r²SCAN predicts that the WC-type WC (31-43) twin boundary (remark: not checked against measurements) has a work of separation from the relaxed surface energies of the pristine crystal of 5.01 J/m^2 and a work of separation of the perfect crystal along the grain boundary planes of 8.62 J/m^2.

r²SCAN gives the symmetric Σ25 (534) [11-2] tilt boundary in bcc tantalum (remark: not checked against measurements) a work of separation from the relaxed surface energies of the pristine crystal of 4.56 J/m^2 and a work of separation of the perfect crystal along the grain boundary planes of 5.84 J/m^2.

r²SCAN gives the Σ57 (871)[-111] symmetric tilt grain boundary in fcc Al (remark: not checked against measurements; may depend on the cell's size) a work of separation from the relaxed surface energies of the pristine crystal of 1.78 J/m^2.

r²SCAN gives the Σ7 (111) twist grain boundary in rock-salt MgO (remark: not checked against measurements) a work of separation from the relaxed surface energies of the pristine crystal of 10.00 J/m^2 and a work of separation of the perfect crystal along the grain boundary planes of 11.49 J/m^2.

r²SCAN predicts that the Σ85 (13 1 0)[001] symmetric tilt grain boundary in bcc W (remark: not checked against measurements) has a work of separation from the relaxed surface energies of the pristine crystal of 7.04 J/m^2 and a work of separation of the perfect crystal along the grain boundary planes of 8.70 J/m^2.

r²SCAN gives the Σ51 (551)[1-10] symmetric tilt grain boundary in rock-salt TiN (remark: not checked against measurements) a work of separation from the relaxed surface energies of the pristine crystal of 3.87 J/m^2 and a work of separation of the perfect crystal along the grain boundary planes of 6.03 J/m^2.

r²SCAN predicts that the Σ59 symmetric tilt GB with boundary plane (7-13) and tilt axis [11-2] in FCC gold (remark: not checked against measurements; a lower structure may exist) has a work of separation from the relaxed surface energies of the pristine crystal of 1.76 J/m^2.

r²SCAN gives the Σ3 (11-1)/(-1-15)[1-10] asymmetric tilt grain boundary in diamond-cubic Ge (remark: not checked against measurements; may depend on the cell's size) a work of separation from the relaxed surface energies of the pristine crystal of 2.00 J/m^2.

r²SCAN predicts that the Σ83 (735)[11-2] symmetric tilt grain boundary in diamond-cubic Si (remark: not checked against measurements) has a work of separation from the relaxed surface energies of the pristine crystal of 2.42 J/m^2 and a work of separation of the perfect crystal along the grain boundary planes of 3.29 J/m^2.

r²SCAN gives the (30-32)[1-210] symmetric tilt grain boundary in hcp Re (remark: not checked against measurements) a work of separation from the relaxed surface energies of the pristine crystal of 5.68 J/m^2 and a work of separation of the perfect crystal along the grain boundary planes of 6.98 J/m^2.